We ran r²SCAN on Ag2B2SSe3 (space group #5) and found that its static dielectric constant ε_0 is 10.3.

When GaIn4Sb5 (space group #44) is calculated with PET-OMAD-S+D3(BJ) (machine-learned potential), the Debye temperature from elastic constants is 198.5 K.

We ran HSE06 on CuPt5 (space group #123) (remark: doubtful: it includes the strain energy of another functional's geometry) and found that its E_f is -0.06 eV/atom.

When Mg2PN3 (space group Cmc21) is calculated with evGW@r2SCAN, the calculated direct gap E_g,dir is 6.611 eV.

When FeLiF6 (space group #148) (sheared by +3.6% between the [0001] and [11-20] axes) is calculated with r²SCAN (remark: without LO-TO splitting), the ω_max(Γ) is 680 1/cm.

We ran PBEsol on Ag2CaS4 (space group #88) and found that its E_f is -0.54 eV/atom.

When GaPdHfLi (space group #216) (cell parameters taken from LiTiPdGa) is calculated with HSE06, the calculated direct gap E_g,dir is 2.046 eV.

When RbO2Cl (space group Cmcm) (+1% biaxial strain in the (001) plane) is calculated with HSE06, the calculated band gap E_g is 4.19 eV.

When NbAg3S2TeSe (space group #8) ((001) in-plane biaxial strain of +1%) is calculated with r²SCAN, the static dielectric constant ε_0 is 5.8.

When Pb7S5Se2 (space group #160) is calculated with PET-OMAD-S (machine-learned potential), the C11 is 54.83 GPa, the C12 is 47.06 GPa, the C13 is 4.78 GPa, the C33 is 19.30 GPa and the C44 is 13.94 GPa.

We ran PBEsol on Pd8Pt2NbTa (space group #12) (+3% axial strain in the [100] direction) (remark: without LO-TO splitting) and found that its ω_max(Γ) is 214 1/cm.

When GaPb2La3 (space group #164) is calculated with HSE06, the density of electronic states g(E) within roughly 0.2 eV on either side of the Fermi level is 0.768 states/eV per atom.